hafnon (HfSiO4), complex formed by a silicon-on-hafnium antisite and an oxygen vacancy defect, charge -1, spin 1/2, about C1 symmetry, nucleus: O with 1 Si at 1.61 Å and 1 Hf at 2.16 Å, 2.38 Å from the atom with the most spin; hybrid DFT (HSE06); ¹⁷O Fermi contact term -90.2 MHz; ¹⁷O dipolar hyperfine coupling T (A∥ = a_iso + 2T) -8.22 MHz; quadrupolar coupling constant χ of oxygen-17 2.86 MHz; asymmetry parameter of the electric-field-gradient (EFG) tensor 0.76; Voronoi spin population of the atom 0.066 electrons; l = 0 projected spin population in the atom's PAW sphere 0.010 electrons
I-adsorbed Rh(100) (θ = 7.0 I/nm², initially adsorbate-free surface), reaction I(g) → I(surface), 1.15 nm² surface cell; RPBE//r²SCAN+rVV10 (remark: r2SCAN+rVV10 missed its lab check; r2SCAN+rVV10's magnetism here may be an artefact); coverage-averaged reaction energy, 0 → this coverage -2.33 eV
the gas-phase dissociative electron attachment e⁻ + NbCl4(NEtMe) → NbCl4⁻ + NEtMe; r²SCAN-D4//ωB97X-D3(BJ) (remark: not checked against measurements); 0 K thermochemical threshold energy 0.04 eV
4H-SiC (P63mc), C on Si's site next to Cl on C's site, on the hexagonal site of C and the quasi-cubic site of Si, net spin 1 μB at charge 0 and 0 μB at charge -1; DFT (r2SCAN) (remark: the same atoms are lower as another defect; depends on the cell's size; from an extrapolated curve; such barriers missed their lab check, and real ones can be far lower); ΔE_b for hole capture, q = -1 (classical, from potential energy curves along the configuration coordinate) 2.12 eV
amorphous GaZnO_x (Ga/Zn = 1/1), O atom (of a hydroxyl; neighbours Zn at 1.91 Å (which has 4 O), Zn at 1.99 Å (4 O), Ga at 2.35 Å (5 O); H at 0.993 Å; 0.99 Å from the defect) at interstitial H (charge +1; as a hydroxyl; nearest metals Zn at 2.2 Å, Zn at 2.5 Å, Ga at 2.7 Å, Zn at 2.7 Å and Ga at 2.8 Å); DFT (r2SCAN) (remark: not checked against measurements; a learned potential made the glass; includes a lasting rearrangement of the glass; without the cell's charged background, about 0.2 eV higher per unit of positive charge; with the core hole its sign may differ); initial-state O 1s core-level binding energy shift relative to the O average in the defect-free film 0.56 eV; O 1s binding energy shift in the initial-state approximation, relative to the same atom without the defect 0.85 eV
short-circuited W(110)/Hf0.5Zr0.5O2(001)/W(110) capacitor with a polar Pca2_1 film, 8 cation planes thick, ordered alloy, bcc W strained to fit the film, abrupt single-domain model, polarization counted from cubic fluorite, with Mo in place of all the outermost cations and 1 O added for each outermost cation at its top interface; TASK on r²SCAN+rVV10 geometries (remark: not checked against measurements; sensitive to spin); ferroelectric modulation of the two-interface mean electron barrier (P↑ minus P↓) -0.24 eV
N vacancy near the interface of Si3N4 deposited on the polar faces of Al0.25Ga0.75N, d = 5.5 Å into a-Si3N4 from the metal-polar (0001) Al0.25Ga0.75N interface (#1), 3 Si nearest neighbours; hybrid DFT (HSE06) (remark: one site in one model; shallow levels aren't counted; the defect moves or rebonds away from this site); stable charge state at the VBM of Al0.25Ga0.75N 1 e; most stable defect charge when the Fermi energy is at the bottom of the Al0.25Ga0.75N conduction band -1 e
bare Ir(111) surface, band of the antisymmetric C-H stretch of CH3 bonded to N (the 3rd highest in wavenumber of 3 such; 3 modes per cell) at the reacting site after the step Hf(NMe2)4 → Hf(NMe2)3* + NMe2*, cell area 1.0 nm²; r²SCAN+rVV10 (remark: such values missed their lab check in r2SCAN+rVV10; the product may have lower forms); intensity-weighted mean harmonic frequency 2948 cm⁻¹; fundamental frequency in the Morse oscillator model 2814 cm⁻¹; harmonic frequency of the deuterated isotopologue (D replacing H) 2181 cm⁻¹
nickel incorporated on aluminum sites at the Σ9 symmetric tilt GB (plane (221), rotation axis [1-10]) in CsCl-type RuAl, solute coverage 3.75 atoms/nm²; DFT (r2SCAN); shortest Ni–Ru interatomic distance 2.32 Å; shortest Ni–Al interatomic distance 2.67 Å; nickel solute charge by Bader partitioning -0.39 e; solute-induced expansion normal to the boundary (relative to the clean boundary) -0.07 Å
O_i in a-In-Ga-O (In:Ga = 1:1), mean over 4 sites with 1 In + 2 Ga around the defect's anion; hybrid DFT (HSE06) (remark: a learned potential made the glass; not checked against measurements; it may sooner change its charge at some sites; a lower hop is often missed); lowest single-hop barrier (charge -2, the spare oxide ion moves on) 0.91 eV
amorphous mixed oxide of indium, gallium and zinc in the atomic proportions 1:2:1, O atom (bonded to 2 In, 1 Ga and 1 Zn; 3.14 Å from the defect) at an O vacancy (charge +2; the missing O was bonded to 2 Ga and 1 Zn; nearest metals Zn at 2.1 Å, Ga at 2.3 Å, Ga at 2.9 Å, Ga at 3.0 Å and Zn at 3.7 Å); DFT (r2SCAN) (remark: such values missed their lab check; a learned potential made the glass); C_Q(¹⁷O) 2.19 MHz; EFG tensor asymmetry 0.14
second saddle point along the reaction path for W–O bond rupture by HF in water-solvated WO2(OH)-OWO2OH (cluster model for WO3), 6 further explicit waters, etchant at 1 mol/L, a path on which the metal first binds the new group; at this point: H transfer; B3LYP-D4/C-PCM; internuclear distance of the scissile W–O bond to the leaving group 2.158 Å; imaginary-mode frequency ν_i (magnitude) 659 cm⁻¹
the aqueous equilibrium [WO3(OH)]⁻ + C3H6O3 ⇌ [WO2(C3H4O3)(OH)(H2O)]⁻, ligand, in any protonation state: L-lactate; LC-ωPBE-D3(BJ)/SMD//B3LYP-D4 with no outer waters (remark: not checked against measurements, and ωB97M-V/SMD's mean absolute error on binding constants is 9.3 log units); decimal logarithm of the equilibrium constant K at 25 °C 5.9
gaseous NiF(iPr-amd), name: (N,N'-diisopropylacetamidinato)fluoronickel; r²SCAN-D4//ωB97X-D3(BJ) (remark: the singlet is spin-contaminated, so the true gap may differ much); S–T gap E_singlet − E_triplet (without ZPVE) 0.33 eV
amorphous mixed oxide of indium, gallium and zinc in the atomic proportions 4:1:1, In atom (bonded to 6 O; 3.73 Å from the defect) at interstitial H (charge -1; as H on metal; nearest metals Zn at 1.6 Å, In at 1.9 Å, Ga at 2.8 Å, In at 2.9 Å and Ga at 3.0 Å); HSE06 on r²SCAN geometries (remark: such values missed their lab check, which had only other elements; a learned potential made the glass; usually not the lowest form at this charge; includes a lasting rearrangement of the glass; the sign means little, as η is near 1); C_Q(¹¹⁵In) -118 MHz
clean C54-TiSi2(001), Cl atom (bonded to Ti of the surface; one of 2 alike) of reacted SnCl4 (split into Cl2Sn (on Si and Ti) and 2 × Cl (on Ti)), surface coverage 0.64 nm⁻²; PBEsol ΔSCF on r²SCAN+rVV10 geometries (remark: not checked against measurements; the thin slab distorts; the surface is metastable, as it has a lower form; other products may be lower); BE(Cl 2p3/2) + Φ(adsorbate-free surface) − BE(Cl 2p3/2, Cl bonded to Sn in SnCl4 gas) -4.37 eV
gas-phase dissociative ionization e⁻ + S(OH)(OtBu) → S(OH) + OtBu⁺ (rearranged) + 2 e⁻; PBE0-D3(BJ)//ωB97X-D3(BJ) (remark: not checked against measurements); 0 K thermochemical threshold energy 8.59 eV
N1 Ti1 (Fm-3m), vacancy-assisted scandium migration, substituting for Ti, as a complex with a vacant Ti site; RPBE on r²SCAN geometries (remark: not checked against measurements; activation energies built on it missed their lab check); barrier to long-range 3D migration 3.59 eV; energy of the highest solute–vacancy exchange transition state above the lowest-energy solute–vacancy pair 3.59 eV
Cu (Fm-3m), randomly placed Mg atoms on Cu sites, defect-to-lattice-site ratio 5.8:100, frozen ions, orientationally averaged; r²SCAN + Kubo-Greenwood on PBEsol geometries; residual resistivity ρ_0 3.4 uOhm cm; specific residual resistivity of the defects ρ_0/c 0.59 μΩ cm per % of sites
gaseous In(dmp), name: (3-dimethylaminopropyl)indium; binary-encounter-Bethe (BEB) theory on G0W0 levels//ωB97X-D3(BJ) (remark: not checked against measurements); electron collisional ionisation rate coefficient in a Maxwellian plasma with kT_e = 2 eV 1.8e-15 m³/s; electron collisional ionisation rate coefficient in a Maxwellian plasma with kT_e = 3 eV 9e-15 m³/s; electron collisional ionisation rate coefficient in a Maxwellian plasma with kT_e = 5 eV 4.1e-14 m³/s; electron collisional ionisation rate coefficient in a Maxwellian plasma with kT_e = 10 eV 1.8e-13 m³/s
amorphous In-Ga-Zn oxide (In:Ga:Zn = 3:2:1), O atom (bonded to 1 In, 1 Ga and 2 Zn; 2.70 Å from the defect) at interstitial H (charge -1; as a hydroxyl; nearest metals Zn at 2.4 Å, Zn at 2.6 Å, Ga at 2.7 Å, In at 2.7 Å and In at 3.0 Å); DFT (r2SCAN) (remark: such values missed their lab check; a learned potential made the glass; metals trap two of the electrons, and in HSE06 such forms are almost never as stable as charge +1; includes a lasting rearrangement of the glass); C_Q(¹⁷O) 2.13 MHz; EFG tensor asymmetry 0.73
a-SiO2 (4.1 OH/nm²), C atom (in C2H8NSi; bonded to 2 H, N and C) of the adsorbed product of the step O-SiH2(NEt2)* → O-SiH2(NHEt)* + CH2=CH2 (earlier: SiH2(NEt2)2 binds at O-H and loses NEt2 as HNEt2), surface coverage 0.69 nm⁻²; PBEsol ΔSCF on r²SCAN+rVV10 geometries (remark: not checked against measurements; one small patch, and a learned potential made the glass; the surface is metastable, as it has a lower form; the product may have lower forms); ΔBE C 1s vs. C bonded to 2 H, N and C in SiH2(NEt2)2(g) 0.33 eV
solid Tl(diglyme)(hfac), molecular solid crystallizing in Pnma with 4 formula units in the primitive cell; rev-vdW-DF2 (remark: this method missed its lab check on differences between like compounds); ΔZPE of sublimation -2.2 kJ mol⁻¹
the gas-phase ligand exchange Ir(acac)(cod) + BCl3 → Ir(cod)Cl + BCl2OC(CH3)(CHC(CH3)(O)), acac: acetylacetonate, cod: 1,5-cyclooctadiene; transition-state theory with Eckart tunneling on r²SCAN-D4//ωB97X-D3(BJ) (remark: not checked against measurements; overstated, as the saddle lies below the reactants); log10 rate constant (cm3 molecule-1 s-1, 100 °C, high-P limit) -16.0; log10 rate constant (cm3 molecule-1 s-1, 200 °C, high-P limit) -15.9; log10 rate constant (cm3 molecule-1 s-1, 300 °C, high-P limit) -15.8; log10 rate constant (cm3 molecule-1 s-1, 400 °C, high-P limit) -15.7